Simulation summary

We ran LAK on r2SCAN geometries on a Ga atom (bonded to 4 O; 3.78 Å from the defect) at interstitial H (charge -1; as H on metal; nearest metals Ga at 1.7 Å, In at 2.0 Å, In at 2.7 Å, Ga at 3.1 Å and Ga at 3.1 Å) in amorphous InGaZnO4 cooled from the melt at 270 K/ps (remark: such values missed their lab check; a learned potential made the glass; usually not the lowest form at this charge; the sign means little, as η is near 1) and found that its ⁷¹Ga C_Q is 12.7 MHz.